DFT results

Crystal & Symmetry & System & Functional & Remark & Mean radial shift ⟨Δr⟩ of the defect's first neighbours (negative if inward) [Å] & Maximum host-atom displacement [Å] \\
\hline
PdZn7 & Fm-3m & neutral Pd-on-Zn antisite (next to 2 Pd and 10 Zn), 32-atom cell & r2SCAN meta-GGA & - & -0.002 & 0.125 \\
ordered W0.5Mo0.5Ru3 & P-3m1, no. 164 & Mo_Ru^0 (next to 3 Mo, 8 Ru and 1 W), calculated in a cell of 48 atoms & r2SCAN meta-GGA & - & 0.022 & 0.110 \\
Cs2TiBr5I & I4mm & neutral Ti vacancy, 36-atom cell & r2SCAN meta-GGA & - & -0.175 & 2.284 \\
Mg3Cu2Zn2P4 & P-3m1, no. 164 & V_Zn^0, calculated in a cell of 33 atoms & r2SCAN meta-GGA & - & -0.067 & 0.730 \\
Y6ScAlN8 & P2/m & neutral N vacancy (site 1 of 4), 32-atom cell & r2SCAN meta-GGA & - & 0.105 & 0.293 \\
Ba4TaRu3O12 & R-3m & neutral Ba vacancy (site 1 of 2), 40-atom cell & r2SCAN meta-GGA & - & 0.040 & 0.255 \\
LaHfP2 & R-3m & neutral Hf vacancy, 28-atom cell & r2SCAN meta-GGA & - & 0.107 & 0.117 \\
Ta2TiC2Si & I4mm, no. 107 & V_Ti^0, calculated in a cell of 30 atoms & r2SCAN meta-GGA & - & 0.059 & 0.160 \\
Hf6CN5 & R-3, no. 148 & C_N^0 (site 2 of 3), calculated in a cell of 48 atoms & r2SCAN meta-GGA & - & -0.004 & 0.028 \\
MgHf3Pd4 & P4/mmm, no. 123 & V_Mg^0, calculated in a cell of 32 atoms & r2SCAN meta-GGA & - & 0.131 & 0.242 \\
HfZrPtTe6 & P3m1, no. 156 & V_Te^0 (site 3 of 6), calculated in a cell of 36 atoms & r2SCAN+D3(BJ) & - & 0.400 & 0.469 \\
ordered PtSe1.5Te0.5 & P1, no. 1 & V_Pt^0 (next to 4 Se and 2 Te), calculated in a cell of 36 atoms & r2SCAN+D3(BJ) & - & -0.076 & 0.647 \\
ordered PbS0.75Se0.25 & Pmm2, no. 25 & Se_S^0 (site 1 of 2), calculated in a cell of 32 atoms & rVV10 & - & 0.048 & 0.056 \\
Ir2AuZn4 & Cmmm, no. 65 & V_Zn^0 (11-fold site), calculated in a cell of 28 atoms & r2SCAN meta-GGA & - & -0.039 & 0.209 \\
BaPtZn & P63/mmc & neutral Zn vacancy, 24-atom cell & r2SCAN meta-GGA & - & 0.184 & 0.184 \\
NbRu3Ni2Al4 & Amm2, no. 38 & V_Nb^0, calculated in a cell of 40 atoms & r2SCAN meta-GGA & - & -0.016 & 0.075 \\
Ni5O8 & C2/m, no. 12 & V_Ni^0 (site 1 of 3), calculated in a cell of 26 atoms & r2SCAN meta-GGA & not the ground state & 0.106 & 0.208 \\
BaIr2PdGa4 & R-3m & neutral Ga vacancy (13-fold site), 32-atom cell & r2SCAN meta-GGA & - & -0.040 & 0.179 \\
HgZn5S4Te2 & R3, no. 146 & V_Zn^0 (site 1 of 3), calculated in a cell of 24 atoms & DFT (PBEsol) & - & -0.180 & 0.298 \\
Ti2Cr2C3N & R-3m, no. 166 & V_C^0 (next to 6 Cr), calculated in a cell of 32 atoms & r2SCAN meta-GGA & - & 0.070 & 0.081 \\
Zr2Ti3C5 & R-3m & neutral C vacancy (site 2 of 3), 40-atom cell & r2SCAN meta-GGA & - & 0.084 & 0.107 \\
Cr4ZnGaS8 & I-4m2, no. 119 & V_Cr^0, calculated in a cell of 28 atoms & r2SCAN meta-GGA & - & 0.016 & 0.220 \\
K2HgSnSe4 & I-42m, no. 121 & V_K^0, calculated in a cell of 32 atoms & r2SCAN meta-GGA & - & -0.054 & 0.437 \\
Y3SeS2 & P-3m1 & neutral Se vacancy, 24-atom cell & r2SCAN meta-GGA & - & -0.077 & 0.080 \\
KHSe3 & P-1 & neutral Se vacancy (4-fold site), 30-atom cell & DFT (PBEsol) & - & -0.623 & 2.162 \\
Ba3Ga2 & P4/mbm, no. 127 & V_Ba^0 (15-fold site), calculated in a cell of 40 atoms & r2SCAN meta-GGA & - & -0.049 & 0.522 \\
LaSc3Al8 & Cm, no. 8 & V_Al^0 (site 4 of 4), calculated in a cell of 36 atoms & r2SCAN meta-GGA & - & 0.003 & 0.144 \\
Au4In3Sn2Sb & P3m1 & neutral Sn-on-Au antisite (next to 1 Au, 1 In and 6 Sn), 30-atom cell & r2SCAN meta-GGA & - & 0.140 & 0.211 \\
Nb2CrRuN2 & P4mm, no. 99 & Ru_Cr^0, calculated in a cell of 24 atoms & r2SCAN meta-GGA & - & 0.044 & 0.092 \\
Ba3MgY3Se8 & R-3m, no. 166 & V_Y^0, calculated in a cell of 30 atoms & r2SCAN meta-GGA & - & 0.104 & 0.199 \\
Sc3HfCu2 & P4/mmm, no. 123 & V_Sc^0 (8-fold site), calculated in a cell of 24 atoms & r2SCAN meta-GGA & - & -0.013 & 0.072 \\
MgRh6Si4 & P-6m2, no. 187 & V_Rh^0 (4-fold site), calculated in a cell of 33 atoms & r2SCAN meta-GGA & - & 0.028 & 0.096 \\